Calculated properties

When La2BiInO7 (P4122, #91) is calculated with DFT-r2SCAN (remark: no self-trapped carrier was found), the energy gain on self-trapping of an excess electron is 0.00 eV.

When Ag2Au4Ga3Al3O12 (Pc, #7) is calculated with DFT-r2SCAN (remark: no self-trapped carrier was found), the energy gain on self-trapping of an excess electron is 0.00 eV.

When CaSi4O9 (P-1) is calculated with DFT-r2SCAN, the energy gain on self-trapping of an excess electron is 0.36 eV and the separation between the self-trapped electron level and the bottom of the conduction band is 3.65 eV.

We ran DFT-r2SCAN on Ca2Hf7O16 (R-3, #148) and found that its energy gain on self-trapping of an excess electron is 1.09 eV, its separation between the self-trapped electron level and the bottom of the conduction band is 2.55 eV and its E_CBM − E_level for an electron self-trapped on hafnium is 2.55 eV.